r²SCAN predicts that Ir3Ca5Sr2N10 (P4mm) has a density of 5.68 g/cm³, an energy above competing phases of 28 meV/atom, a cohesive energy of 4.87 eV/atom and a states at Fermi level of 0.10 per eV per atom.
r²SCAN gives CrMnTe2I (Pnma) a calculated least direct gap of 0.53 eV.
r²SCAN gives Li3AuS2 (Ibam) a calculated band gap of 2.39 eV.
r2SCAN+rVV10 predicts that TcOF2 (Cmc21) has a largest atomic moment of 1.52 μB, a magnetisation of 0.00 T and a lead of parallel spins over the best other order of -86 meV per magnetic atom.
r²SCAN gives InIrPa (Pnma) (no spin) a calculated band gap of 0.00 eV.
r²SCAN predicts that ZrRh (Cmcm) has a magnetic moment of 0.00 μB per atom.
an optimally tuned hybrid (PBE-based) predicts that YLiCs2F6 (Fm-3m) has a tuned share of exact exchange at short range of 42.5 % and a spread of the Wannier function that it's tuned on of 1.17 Å².
r2SCAN+U gives VBe2F7 (Imma) a calculated band gap of 1.72 eV.
r²SCAN predicts that SnPtZr (P-62c) has a volume of 19.6 Å³ per atom.
r²SCAN gives RhNiP (Pnma) a volume of 11.8 Å³ per atom.
r2SCAN+rVV10 predicts that SnLa2Na2Se5 (C2/m) has a formation energy of -1.69 eV per atom.
PBE gives antifluorite Na2Te a magnetic moment of 0.00 μB per atom.